Simulation summary

Within DD-r²SCAN, H<sub>i</sub>–F<sub>O</sub> in alpha-aluminum(III) oxide (total magnetization (μB): 1 for q = -1, 0 for q = -2, metastable minimum for q = -1) (remark: one charge is never the lowest (negative U); it has rearranged away from the named sites; such values missed their lab check) is found to have a vertical optical ionization energy, electron to the conduction band, initial charge state -2 of 4.07 eV and a photon energy of vertical emission on hole capture at charge -2, if radiative of 6.08 eV.
Within HISS, a P<sub>O</sub> center in rutile tin(IV) oxide (P4<sub>2</sub>/mnm, #136) (total magnetization (μB): 0 for q = +7, 1 for q = +6, metastable minimum for q = +6) (remark: it has rearranged away from the named sites; one charge is never the lowest (negative U); an unsure charge correction; such values missed their lab check) is found to have a vertical optical ionization energy, electron to the conduction band, initial charge state +6 of 2.95 eV and a photon energy of vertical emission on hole capture at charge +6, if radiative of 1.10 eV.
Within DD-r²SCAN, a P<sub>Al</sub> center in wurtzite aluminium nitride (P6<sub>3</sub>mc, #186) (total magnetic moment 0 μB for q = 0 and 1 μB for q = -1) (remark: one charge is never the lowest (negative U); such values missed their lab check) is found to have a vertical optical ionization energy, electron to the conduction band, initial charge state -1 of 3.34 eV and a photon energy of vertical emission on hole capture at charge -1, if radiative of 3.30 eV.
H<sub>i</sub>–Ca<sub>Hf</sub> in monoclinic hafnium(IV) oxide (P2<sub>1</sub>/c, #14) (total magnetic moment 1 μB for q = +2 and 0 μB for q = +1) was studied in DD-r²SCAN (remark: the same atoms are lower as another defect; the host also self-traps holes; such values missed their lab check), where its E<sub>opt</sub> (vertical), hole photoionization to the valence band from charge +2 equals 2.12 eV.
Within HISS, F<sub>i</sub>–Si<sub>C</sub> in 4H-carborundum (C_h site, net magnetic moment 0 μB at q = +1 and 1 μB at q = 0, not the lowest-energy form but a metastable one at q = +1) (remark: one charge is never the lowest (negative U); such values missed their lab check) is found to have a vertical optical ionization energy, electron to the conduction band, initial charge state 0 of 3.24 eV and a photon energy of vertical emission on hole capture at charge 0, if radiative of 0.44 eV.